Simulation summary

hybrid DFT (HSE06) predicts that a Zr substitutional on vanadium in Mo6VTi in #123 (1 in every 4 substituted) has a density of states within about 0.4 eV of the Fermi energy of 0.553 states/eV per atom.

mBEEF gives a neutral Ni-on-Al antisite (next to 6 Ni) in Hf2PdNi3Al2 in P3m1 (32-atom cell, from the pure elements) (remark: doubtful: it includes the strain energy of another functional's geometry) a formation energy E_f of 1.64 eV.